Simulation summary

Compound & Case & Theory & Remark & Result \\
\hline
perovskite KTaO3 & (001) film at 0% biaxial strain, space group Pm-3m & r2SCAN+rVV10 & not checked against measurements & ECoN(Ta) 6; max. Ta displacement from ideal site 0.00 Å; max. O displacement from ideal site 0.00 Å \\
perovskite SrTiO$_3$:Mg,Ta (1 Mg_Ti + 2 Ta_Ti per 4 f.u.) & lowest arrangement found, stress-free, space group P-1 & r2SCAN+rVV10 & not checked against measurements; its symmetry isn't settled & ECoN(Ta) 5.9; max. Ta displacement from ideal site 0.00 Å; average bond length d$_{av}$ of Ti 1.964 Å; d$_{min}$ of Ti bonds 1.951 Å; ECoN(Ti) 6; max. Ti displacement from ideal site 0.00 Å \\
Pbcn-phase Hf$_{0.5}$Zr$_{0.5}$O$_2$ with Ga and Ta substituting 6.25% and 6.25% of the cations, respectively & stress-free, one quasi-random Hf14Zr14Ga2Ta2O64 cell & r2SCAN+rVV10 & - & ECN of Ta 5.8; average first-shell bond length of Ta 1.983 Å; ECN of O 2.9; average first-shell bond length of O 2.072 Å \\
ZrO$_2$:Sr,Ta (3.12 and 6.25 cat%, respectively) in the monoclinic P21/c phase & stress-free, one quasi-random Zr29Ta2SrO64 cell & r2SCAN+rVV10 & - & ECN of Ta 6.7; average first-shell bond length of Ta 2.048 Å; ECN of Zr 6.7; average first-shell bond length of Zr 2.142 Å; ECN of Sr 6.8; average first-shell bond length of Sr 2.377 Å \\
In,Ta-codoped polar orthorhombic Hf$_{0.5}$Zr$_{0.5}$O$_2$ (Pca2₁) with 12.5% In and 12.5% Ta on the cation sites & stress-free, one quasi-random Hf12Zr12In4Ta4O64 cell & r2SCAN+rVV10 & - & ECN of Ta 6.5; average first-shell bond length of Ta 2.040 Å; ECN of O 3.3; average first-shell bond length of O 2.125 Å \\
tetragonal (P42/nmc) phase of HfO$_2$ with cation-site Ta on 12.5% of cation sites and anion-site N on 6.25% of anion sites & stress-free, one quasi-random Hf28Ta4O60N4 cell & r2SCAN+rVV10 & the tetragonal cell is distorted, and is tetragonal only on average & ECN of Ta 5.7; average first-shell bond length of Ta 2.015 Å; ECN of Hf 6.5; average first-shell bond length of Hf 2.131 Å; ECN of O 3.2; average first-shell bond length of O 2.118 Å \\
NaTaO$_3$ (perovskite) & (001) film at +3% biaxial strain, space group Cc & r2SCAN+rVV10 & not checked against measurements & ECoN(Ta) 5.7; max. Ta displacement from ideal site 0.14 Å; max. O displacement from ideal site 0.42 Å \\
lutetium and tantalum co-doped tetragonal-phase Hf$_{0.5}$Zr$_{0.5}$O$_2$ (P42/nmc), at 3.12% and 3.12% of cation sites, respectively & stress-free, one quasi-random Hf15Zr15LuTaO64 cell & r2SCAN+rVV10 & - & ECN of Ta 4.5; average first-shell bond length of Ta 1.945 Å; ECN of O 3.3; average first-shell bond length of O 2.142 Å \\
tantalum-doped tetragonal HfO$_2$ (P42/nmc), 12.5% of cation sites occupied by Ta, with compensating vacancies on 3.12% of cation sites & stress-free, one quasi-random Hf27Ta4O64 cell & r2SCAN+rVV10 & the tetragonal cell is distorted, and is tetragonal only on average & ECN of Ta 5.9; average first-shell bond length of Ta 2.002 Å; ECN of Hf 6.6; average first-shell bond length of Hf 2.128 Å; ECN of O 3.2; average first-shell bond length of O 2.110 Å \\
Pbcn-phase Hf$_{0.5}$Zr$_{0.5}$O$_2$ with Y and Ta substituting 12.5% and 12.5% of the cations, respectively & stress-free, one quasi-random Hf12Zr12Y4Ta4O64 cell & r2SCAN+rVV10 & - & ECN of Ta 5.6; average first-shell bond length of Ta 1.981 Å; ECN of O 2.8; average first-shell bond length of O 2.080 Å \\
polar orthorhombic (Pca21) Hf0.5Zr0.5O2 with Y on 6.25% of the cation sites and Ta on 6.25% of the cation sites & (001) film at -2% biaxial strain, one quasi-random Hf14Zr14Y2Ta2O64 cell & r2SCAN+rVV10 & - & ECN of Ta 6.7; average first-shell bond length of Ta 2.035 Å; ECN of O 3.4; average first-shell bond length of O 2.119 Å \\
polar orthorhombic (Pca21) Hf0.5Zr0.5O2 with La on 6.25% of the cation sites and Ta on 6.25% of the cation sites & stress-free, one quasi-random Hf14Zr14La2Ta2O64 cell & r2SCAN+rVV10 & - & ECN of Ta 6.5; average first-shell bond length of Ta 2.044 Å; ECN of O 3.3; average first-shell bond length of O 2.137 Å \\